Simulation summary

N12 run on skippenite (Bi2Se2Te) (R-3m), Zn substituting for Bi, 1 in 14 (remark: doubtful: it includes the strain energy of another functional's geometry) finished: ΔE_sub = 0.60 eV
DFT-HSE06 run on monoclinic Hf3TiC4 (No. 12), Mg dopant on a Ti site, 1 in every 6 substituted (remark: doubtful: it includes the strain energy of another functional's geometry) finished: ΔE_sub = 5.20 eV
DFT-PBEsol run on triclinic Cu2InAlS3Se (No. 1), Hg dopant on a Cu site (site 1 of 2), 1 in every 8 substituted finished: ΔE_sub = 1.51 eV
SevenNet-l3i5 (machine-learned potential) run on Zr6NbRh5 (C2/m), Ti substituting for Zr (next to 2 Nb and 6 Rh), 1 in 12 finished: ΔE_sub = -0.05 eV
MACE-MPA-0+D3(BJ) (machine-learned potential) run on Cd5ZnTe6 (R3), Sb substituting for Te (site 3 of 4), 1 in 12 finished: ΔE_sub = 1.20 eV
GAM run on fergusonite yttrium vanadate, Na dopant on an Y site, 1 in every 4 substituted (remark: doubtful: it includes the strain energy of another functional's geometry) finished: ΔE_sub = 8.26 eV
DFT-HSE06 run on rhombohedral Cu3P2O8 (No. 146), Sb dopant on a P site (site 2 of 2), 1 in every 4 substituted (remark: not the ground state; doubtful: it includes the strain energy of another functional's geometry) finished: ΔE_sub = 4.49 eV
DFT-PBEsol run on monoclinic HfTi4NbN6 (No. 6), Pb dopant on a Ti site (site 4 of 4), 1 in every 8 substituted finished: ΔE_sub = 8.24 eV